Formula & Space group & Theory & Calculated band gap [eV] \\
\hline
Au2GaZr & Fm-3m & HISS & 0.0 \\
Ba2GaSe & P21/m & r²SCAN & 0.0 \\